Simulation summary

Formula  Symmetry  System  Method  Calculated VBM–CBM gap [eV]
Ti<sub>2</sub>Ni<sub>2</sub>GaBi  #122  -  AK13  0.6
Zr<sub>4</sub>NbC<sub>4</sub>  -  (001) thin film, ~9 Å thick, indexed on the ordered crystal's axes, outermost C replaced by B  PBEsol  0.0
ZnGaNO  #26  (010) surface plane, 11.2 Å thin film  HLE17  1.6
PoHgSe<sub>2</sub>  #12  2D sheet, 2-layer-thick film  HSEsol  1.2
TiAuAl  P-6m2  -  rev-vdW-DF2  0.0
Y<sub>2</sub>RhNiAl  #44  -  HSE06  0.0
La2AlInSe4  Pm  -  HSE06  0.5
K<sub>4</sub>AgCl<sub>5</sub>  #79  (100) surface plane, 19.1 Å thin film  N12-SX  4.3